Computed values

At the HSE06 level, CsNa2NpO5 [Immm] shows a theoretical least direct gap of 3.02 eV, a theoretical band gap with spin-orbit coupling of 2.49 eV and a theoretical least direct gap with spin-orbit coupling of 2.65 eV.

At the HSE06 level, SrBiO(AsO4) [P-1, no. 2] shows a theoretical least direct gap of 4.58 eV, a theoretical band gap with spin-orbit coupling of 4.28 eV and a theoretical least direct gap with spin-orbit coupling of 4.28 eV.

At the HSE06 level, RbMgScCl6 [P-31c, no. 163] shows a theoretical least direct gap of 5.80 eV and a theoretical band gap with spin-orbit coupling of 5.77 eV.

According to HSE06, C10H14N4O4S [Fdd2, no. 43] has a theoretical least direct gap of 4.08 eV and a theoretical band gap with spin-orbit coupling of 4.08 eV.

At the HSE06 level, PbMnCl6 [R-3m, no. 166] shows a theoretical least direct gap of 1.97 eV and a theoretical band gap with spin-orbit coupling of 1.95 eV.

According to HSE06, Tl3La2TmS6 [C2/m, no. 12] (remark: 4f levels left out) has a theoretical least direct gap of 2.64 eV, a theoretical band gap with spin-orbit coupling of 2.23 eV and a theoretical least direct gap with spin-orbit coupling of 2.52 eV.

At the HSE06 level, Na2SrSn3O8 [R3m] shows a theoretical least direct gap of 3.66 eV, a theoretical band gap with spin-orbit coupling of 3.55 eV and a theoretical least direct gap with spin-orbit coupling of 3.66 eV.

According to HSE06, LiVI4 [P-1, no. 2] has a theoretical least direct gap of 1.65 eV and a theoretical band gap with spin-orbit coupling of 1.10 eV.

At the GW (G0W0@r2SCAN) level, Tl2ZrS3 [P21/m, no. 11] shows a theoretical least direct gap of 1.70 eV, a quasiparticle weight at valence top of 0.76, a quasiparticle weight at conduction bottom of 0.75, a theoretical band gap with spin-orbit coupling of 1.69 eV and a theoretical least direct gap with spin-orbit coupling of 1.69 eV.

According to HSE06, rhombohedral calcium monouranate has a theoretical least direct gap of 4.13 eV, a theoretical band gap with spin-orbit coupling of 3.61 eV and a theoretical least direct gap with spin-orbit coupling of 3.90 eV.

At the HSE06 level, Cs3RbRh2O6 [C2/m, no. 12] shows a theoretical least direct gap of 2.04 eV.

According to HSE06, Mn3Fe2Cr(PO4)6 [P1, no. 1] has a theoretical least direct gap of 2.00 eV.

At the HSE06 level, CeHCl2 [P63/mmc, no. 194] shows a theoretical least direct gap of 4.27 eV.

At the HSE06 level, KCoVCl6 [C2, no. 5] shows a theoretical least direct gap of 3.02 eV.

At the HSE06 level, Ag3RuCl8 [R-3m, no. 166] shows a theoretical least direct gap of 0.16 eV.

According to HSE06, LaTaN3 [Cm, no. 8] has a theoretical least direct gap of 2.39 eV, a theoretical band gap with spin-orbit coupling of 2.33 eV and a theoretical least direct gap with spin-orbit coupling of 2.38 eV.

At the r2SCAN+rVV10 level, TlHgO [C2/m, no. 12] shows a theoretical least direct gap of 1.30 eV and a theoretical band gap with spin-orbit coupling of 0.68 eV.

At the HSE06 level, C15H12Br2N2 [P-1, no. 2] shows a theoretical least direct gap of 4.09 eV and a theoretical band gap with spin-orbit coupling of 4.00 eV.

At the HSE06 level, MnCrGeF6 [Cc, no. 9] shows a theoretical least direct gap of 4.51 eV.

At the HSE06 level, FeVO4 [P-1] shows a theoretical least direct gap of 3.53 eV. In experiments on FeVO4 (phase I, P-1), the band gap is 2.1 eV.

At the HSE06 level, MnWO3Cl2 [Cmcm, no. 63] shows a theoretical least direct gap of 3.35 eV and a theoretical band gap with spin-orbit coupling of 3.33 eV.

According to HSE06, Tl2TbErSe4 [P2/m, no. 10] (remark: 4f levels left out) has a theoretical least direct gap of 1.81 eV, a theoretical band gap with spin-orbit coupling of 1.54 eV and a theoretical least direct gap with spin-orbit coupling of 1.76 eV.

According to HSE06, MgZnSe2 [Pmn21, no. 31] has a theoretical least direct gap of 2.98 eV, a theoretical band gap with spin-orbit coupling of 2.86 eV and a theoretical least direct gap with spin-orbit coupling of 2.86 eV.

According to HSE06, KAmO4 [C2/c, no. 15] has a theoretical least direct gap of 1.43 eV.